{"compound": "CuCdAsBr", "system": "sheet", "method": "PBEsol", "remark": "doubtful", "E_vac − E_F [eV]": 5.1}
{"compound": "Mg₂AsI (112̄0) surface", "space_group": "R3m, #160", "system": "film thickness 6.6 Å", "method": "PBE", "remark": "doubtful: the cell's symmetry or starting geometry may have kept it from a lower structure", "VBM depth below vacuum [eV]": 4.9}
{"compound": "Ba₃ZrTi₂O₉", "space_group": "P3̄m1, #164", "method": "PW91", "calculated bandgap energy [eV]": 2.2}
{"compound": "ScCu₂InO₄", "space_group": "C2/m, #12", "method": "MS2", "remark": "doubtful", "reciprocal of the direction-averaged inverse hole effective mass [m_e]": 3.380}
{"compound": "Al3In5Ga2As4Sb6", "space_group": "Pm", "method": "PBEsol", "average volume per atom [Å^3/atom]": 29}
{"compound": "LiCu", "space_group": "P4/mmm, #123", "method": "LDA", "ρλ product along [001] [10⁻¹⁶ Ω m²]": 8.923}
{"compound": "NbWS₂Se₂", "space_group": "P6̄m2, #187", "system": "chlorine-for-selenium substitution, 25% Cl doping", "method": "r2SCAN", "remark": "doubtful", "DOS within ~0.4 eV of E_F [states/eV per atom]": 0.206}
{"compound": "half-Heusler ScPtBi", "method": "PW91", "Γ-point frequency of the computational cell's topmost phonon branch [1/cm]": 219.4}
{"compound": "ScInO₃", "space_group": "R32, #155", "method": "PBEsol", "average volume per atom [Å^3/atom]": 12}
{"compound": "K2MgH2F2", "space_group": "I4/mmm", "method": "SevenNet-l3i5 (machine-learned potential)", "formation enthalpy [eV/atom]": -1.7}
{"compound": "CdSbSe₃", "system": "neutral selenium vacancy in a sheet, supercell of 30 atoms", "method": "PBE", "calculated widest band gap in the vicinity of the Fermi level [eV]": 0.829, "calculated E_gap (HOMO-LUMO) [eV]": 0.829}
{"compound": "Cu₃Sn", "space_group": "P6₃/mmc, #194", "system": "cobalt-for-copper substitution, 8.33% Co doping", "method": "PBEsol", "remark": "doubtful", "M_tot per cell [μ_B]": 0.730, "highest spin magnetic moment among all atomic sites [μ_B]": 0.691}
{"compound": "In₃Al₂P₄As (112̄0) surface", "space_group": "R3m, #160", "system": "film thickness 6.1 Å", "method": "PET-OMat-S (machine-learned potential)", "specific surface energy [J m-2]": 0.6}
{"compound": "TaMoN₂", "space_group": "P3̄m1, #164", "system": "carbon-for-nitrogen substitution, 25% C doping", "method": "PBE", "a-axis length [angstrom]": 2.917, "lattice parameter c [angstrom]": 5.786, "average bond length at the dopant site (6 nearest neighbors) [angstrom]": 2.213, "per-atom volume change ΔV/V_0 [%]": 1.446}
{"compound": "HfZr4CN4", "space_group": "R3m", "system": "P substituting for N (site 4 of 4), 25% P", "method": "PBEsol", "DOS within ~0.4 eV of E_F [states/eV per atom]": 0.323}
{"compound": "CaH₄CdO₄", "space_group": "P2/m, #10", "method": "PBE+D3(BJ)", "a-axis length [angstrom]": 4.699, "b-axis lattice constant [angstrom]": 3.574, "lattice parameter c [angstrom]": 6.144, "calculated density [g/cm^3]": 3.549, "average nearest-neighbor distance ⟨d_NN⟩ [angstrom]": 1.248, "cell angle beta (conventional cell) [°]": 90.69}